DFT results

We ran HSE on orthorhombic GaIrSi in Aea2, #41 and found that its computed least direct gap is 0.65 eV.
When monoclinic N₂O₉Ti₇ in C2/m, #12 is calculated with r²SCAN, the energy of formation is -2.95 eV per atom.